DFT results

orthorhombic Al4ZnSe3 (Pmn21, orthorhombic); HSE06; calculated band gap: 0.9 eV
orthorhombic Al3CuPN5 (C2221, orthorhombic); r2SCAN+rVV10; volume: 10 Å³ per atom